PBEsol run on Ti grown pseudomorphically on W(100) (remark: the same calculation in r2SCAN+rVV10 missed its lab check on wetting) finished: ΔEf (ML 1) per atom vs. unstrained bulk metal, negative for wetting = -1.62 eV, film growth energy per atom for monolayer 2, referenced to the relaxed bulk metal = -0.01 eV, film growth energy per atom for monolayer 3, referenced to the relaxed bulk metal = 0.14 eV, change in surface energy on adding the first monolayer, relative to the bulk metal = -2.60 J/m², cohesive energy per atom of the first monolayer on the substrate, including film–substrate bonding, vs. free atoms (positive = bound) = 7.44 eV, energy per atom to bury the first monolayer beneath the top substrate layer = 1.52 eV
RPBE run on Os grown pseudomorphically on Zr(0001) (remark: the same calculation in r2SCAN+rVV10 missed its lab check on wetting; the slab's magnetism may be an artefact) finished: ΔEf (ML 1) per atom vs. unstrained bulk metal, negative for wetting = 0.69 eV, film growth energy per atom for monolayer 2, referenced to the relaxed bulk metal = 1.94 eV, film growth energy per atom for monolayer 3, referenced to the relaxed bulk metal = 1.02 eV, change in surface energy on adding the first monolayer, relative to the bulk metal = 1.20 J/m², cohesive energy per atom of the first monolayer on the substrate, including film–substrate bonding, vs. free atoms (positive = bound) = 6.91 eV, energy per atom to bury the first monolayer beneath the top substrate layer = -0.58 eV
PBEsol run on pseudomorphic Rh on bare c-TaN(100) (remark: the same calculation in r2SCAN+rVV10 missed its lab check on wetting; depends on the slab's thickness, as the crystal is unstable; includes a change of the substrate itself; a soft, vacancy-free slab, unlike the real crystal; the slab's layers can slide, which moves energies by 0.2 eV) finished: ΔEf (ML 1) per atom vs. unstrained bulk metal, negative for wetting = 0.56 eV, change in surface energy on adding the first monolayer, relative to the bulk metal = 0.94 J/m², cohesive energy per atom of the first monolayer on the substrate, including film–substrate bonding, vs. free atoms (positive = bound) = 6.11 eV
RPBE run on pseudomorphic Co on Al(100) (remark: the same calculation in r2SCAN+rVV10 missed its lab check on wetting) finished: ΔEf (ML 1) per atom vs. unstrained bulk metal, negative for wetting = 0.42 eV, film growth energy per atom for monolayer 2, referenced to the relaxed bulk metal = -0.02 eV, film growth energy per atom for monolayer 3, referenced to the relaxed bulk metal = 0.03 eV, change in surface energy on adding the first monolayer, relative to the bulk metal = 0.81 J/m², cohesive energy per atom of the first monolayer on the substrate, including film–substrate bonding, vs. free atoms (positive = bound) = 3.93 eV, energy per atom to bury the first monolayer beneath the top substrate layer = -1.36 eV